Simulation summary

| Formula | Method | Result |
|---|---|---|
| LaSi on InGaAs2(110) | r2SCAN meta-GGA | interface energy E<sub>int</sub> -0.54 J m⁻² |
| monolayer HfSe2 on Pt(110) | r2SCAN+rVV10 | unrelaxed work of separation W<sub>sep</sub> 1.372 J m⁻²; interface distance d 2.238 Å; contact work function 5.375 eV; VL shift on addition of the two-dimensional layer -0.387 eV |